Calculated properties

At the rev-vdW-DF2 level, Cu cluster with 3 atoms on H-covered Si(110), at one H per top Si atom (lowest form found, unreacted with the surface) (remark: the same calculation in r2SCAN+rVV10 missed its lab check; rests on an intact structure that is metastable against reacting with the surface) shows an energy gain per atom on clustering of isolated adatoms (positive if clustering is favorable) of 0.55 eV, an E_(N−1) + E1 − EN (adsorbed clusters and isolated adatom) of 0.79 eV, an energy per atom relative to the bulk metal of 1.71 eV and an average binding energy per atom of the supported cluster, free-atom reference (positive = bound) of 1.89 eV.
At the rev-vdW-DF2 level, Ir_6/β-Si3N4(0001) (bare surface) (lowest form found, unreacted with the surface) (remark: the same calculation in r2SCAN+rVV10 missed its lab check; the surface is metastable, as it has a lower form) shows an energy gain per atom on clustering of isolated adatoms (positive if clustering is favorable) of 0.25 eV, an E_(N−1) + E1 − EN (adsorbed clusters and isolated adatom) of 0.47 eV, an energy per atom relative to the bulk metal of 1.24 eV, an average binding energy per atom of the supported cluster, free-atom reference (positive = bound) of 6.46 eV, an energy required to break up into separate 4- and 2-atom clusters on the surface of -0.31 eV and an energy required to break up into separate 3- and 3-atom clusters on the surface of -1.13 eV.
At the rev-vdW-DF2 level, the Ir_4 cluster on α-cristobalite SiO2(101) (4.9 NH2/nm²) (lowest form found, unreacted with the surface) (remark: the same calculation in r2SCAN+rVV10 missed its lab check; may include a change of the surface itself; rests on an intact structure that is metastable against reacting with the surface; the surface is metastable, as it has a lower form) shows an energy gain per atom on clustering of isolated adatoms (positive if clustering is favorable) of 1.23 eV, an energy per atom relative to the bulk metal of 3.26 eV, an average binding energy per atom of the supported cluster, free-atom reference (positive = bound) of 4.45 eV and an energy required to break up into separate 2- and 2-atom clusters on the surface of 3.38 eV.
According to RPBE, Fe5/Ru(0001) (lowest form found, unreacted with the surface) (remark: the same calculation in r2SCAN+rVV10 missed its lab check; its magnetic state differs between methods) has an energy gain per atom on clustering of isolated adatoms (positive if clustering is favorable) of 0.17 eV, an energy per atom relative to the bulk metal of 0.36 eV, an average binding energy per atom of the supported cluster, free-atom reference (positive = bound) of 3.91 eV and an energy required to break up into separate 3- and 2-atom clusters on the surface of 0.49 eV.